{"compound": "BaIr2B2", "space_group": "No. 139", "method": "r2SCAN meta-GGA", "density [g/cm3]": 10.16, "energy above the convex hull of competing phases [meV/atom]": -32, "cohesive energy of the solid [eV atom⁻¹]": 6.34, "electronic density of states at the Fermi level N(E_F) [per eV per atom]": 0.23}